## ordered Mg0.4Zn0.6O (#160)
PBEsol results
volume: 12 Å³ per atom

## InGaAlN3 (#44)
PET-OMat-S (machine-learned potential) results
formation energy: -0.6 eV per atom